Simulation summary

crystal, space group, system, method, DOS within ~0.4 eV of EF [states/eV per atom]
CuAl6 intermetallic, C2/m, "neutral missing Al atom (v_Al) (next to 10 Al and 2 Cu), 28 atoms per supercell", LDA, 0.382
Si3CSn2, P3m1, "Co substituting for Si (next to 1 Si and 3 Sn), 1 in 12", LDA, 0.289